With r2SCAN meta-GGA, we obtain for the (102) surface of Ta2NbRh3 in Pmma an E_surf of 2.6 J/m².
Calculations on BaTl2Y in P4/mmm with r2SCAN+rVV10 yield a mean atomic volume of 32 Å³/atom.
Calculations on the (110) facet of BaLi2S4Sn in I-42m with r2SCAN meta-GGA yield an E_surf of 0.6 J/m².
With r2SCAN+U, we obtain for Mo2O8P in P2_12_12_1 a ΔH_f of -2.1 eV/atom.
With r2SCAN+U ΔSCF, scaled to measurement, we obtain for Ca2(O2)F2 in C2/m an estimated energy of the first Ce³⁺ 4f–5d absorption band of 3.07 eV.
With r2SCAN meta-GGA, we obtain for the (100) facet of Dy2Ir2Sn in P4/mbm a work function Φ of 2.9 eV.
With DD-RSH-CAM with spin-orbit coupling, we obtain for HfF4 in C2/c a theoretical bandgap difference (lowest direct − fundamental, DD-RSH-CAM) of 0.08 eV.
With r2SCAN meta-GGA, we obtain for the (101) surface of MgHf3N4 in C2/m a work function Φ of 1.8 eV.